| crystal | system | method | remark | result |
|---|---|---|---|---|
| gas-phase abstraction SiH(N(CH3)2)3 + Br → Si(N(CH3)2)3 + HBr | - | PBE0-D3(BJ)//ωB97X-D3(BJ) | - | reaction enthalpy at 298 K 17.1 kJ/mol |
| homogeneous gas-phase protolytic reaction between WOF2I2 and HI producing WOFI3 and HF | - | PW6B95-D3(BJ)//ωB97X-D3(BJ) | the same calculation in ωB97M-V missed its lab check on transition metals' reaction enthalpies | reaction enthalpy at 298 K 29.1 kJ/mol |
| gas-phase reaction Mo(MeCp)(CO)(NO) + SiH3NHSiH3 → MoH(N(SiH3)2)(MeCp)(CO)(NO) | second reactant: a molecular model of an imide bridge; surface modeled: silicon nitride | ωB97M-V//ωB97X-D3(BJ) | not checked against measurements; the path may end in a higher isomer of the product | reaction enthalpy at 298 K -90.8 kJ/mol; Gibbs energy of reaction at 100 °C and 1 bar -16.1 kJ/mol; Gibbs energy of reaction at 200 °C and 1 bar 3.8 kJ/mol; Gibbs energy of reaction at 300 °C and 1 bar 23.4 kJ/mol; Gibbs energy of reaction at 400 °C and 1 bar 42.8 kJ/mol |
| homogeneous gas reaction in which Hf(CH3)2Cl2 and Al(CH3)3 swap ligands to yield Hf(CH3)3Cl and Al(CH3)2Cl | - | ωB97M-V//ωB97X-D3(BJ) | not checked against measurements | reaction enthalpy at 298 K 34.3 kJ/mol; Gibbs energy of reaction at 100 °C and 1 bar 27.5 kJ/mol; Gibbs energy of reaction at 200 °C and 1 bar 25.8 kJ/mol; Gibbs energy of reaction at 300 °C and 1 bar 24.1 kJ/mol; Gibbs energy of reaction at 400 °C and 1 bar 22.4 kJ/mol |
| homogeneous gas-phase protolytic reaction between SnH(CH3)3 and H2 producing SnH2(CH3)2 and CH4 | - | PW6B95-D3(BJ)//ωB97X-D3(BJ) | - | reaction enthalpy at 298 K -35.8 kJ/mol |
| the gas-phase ligand exchange NbCl5 + In(CH3)3 → Nb(CH3)Cl4 + In(CH3)2Cl | - | ωB97M-V//ωB97X-D3(BJ) | not checked against measurements | reaction enthalpy at 298 K -48.7 kJ/mol; Gibbs energy of reaction at 100 °C and 1 bar -50.7 kJ/mol; Gibbs energy of reaction at 200 °C and 1 bar -51.3 kJ/mol; Gibbs energy of reaction at 300 °C and 1 bar -52.0 kJ/mol; Gibbs energy of reaction at 400 °C and 1 bar -52.6 kJ/mol |
| homogeneous gas reaction in which SiH2Br2 and BH3 swap ligands to yield SiH3Br and BH2Br | - | CCSD(T)//ωB97X-D3(BJ) | not checked against measurements | reaction enthalpy at 298 K -3.6 kJ/mol |
| insertion VOCl3(g) + SiCl2(g) → VO(SiCl3)Cl2(g) | - | PW6B95-D3(BJ)//ωB97X-D3(BJ) | the same calculation in ωB97M-V missed its lab check on transition metals' reaction enthalpies; a species has a lower, rearranged form | reaction enthalpy at 298 K -126.2 kJ/mol |
| the gas-phase reaction CoCp(CO)2 + SiH(OSiH3)3 → CoH(CO)2 + Si(OSiH3)3(cyclo[CHCHCHCHCH]) | second reactant: a molecular model of a hydride; surface modeled: silica | ωB97M-V//ωB97X-D3(BJ) | not checked against measurements | reaction enthalpy at 298 K 163.8 kJ/mol; Gibbs energy of reaction at 100 °C and 1 bar 151.3 kJ/mol; Gibbs energy of reaction at 200 °C and 1 bar 147.3 kJ/mol; Gibbs energy of reaction at 300 °C and 1 bar 143.2 kJ/mol; Gibbs energy of reaction at 400 °C and 1 bar 138.8 kJ/mol |
| VCl4 + Si2H6 → V(SiH3)Cl3 + SiH3Cl (silylation, gas phase) | - | CCSD(T)//ωB97X-D3(BJ) | not checked against measurements | reaction enthalpy at 298 K 13.9 kJ/mol |
| the gas-phase reaction Mo(N(CH3)2)4 + C6H5OH → Mo(OC6H5)(N(CH3)2)3 + HN(CH3)2 | second reactant: a molecular model of a phenolic hydroxyl; surface modeled: an oxidised carbon mask, or a resist | r²SCAN-D4//ωB97X-D3(BJ) | not checked against measurements | reaction enthalpy at 298 K -27.7 kJ/mol |
| gas-phase ligand exchange Rh(Me-amd)(CO)2 + SiH2Cl2 → RhCl(CO)2 + SiH2ClN(C(CH3)(NCH3))(CH3) | Me-amd: N,N'-dimethylacetamidinate | PBE0-D3(BJ)//ωB97X-D3(BJ) | not checked against measurements | reaction enthalpy at 298 K 55.6 kJ/mol |